Computed values

DFT-PBEsol gives a neutral Ga vacancy in GaAlN2 [P3m1] (36-atom cell) an average outward displacement of the defect's nearest neighbors of 0.169 Å and a largest displacement of a host atom of 0.190 Å.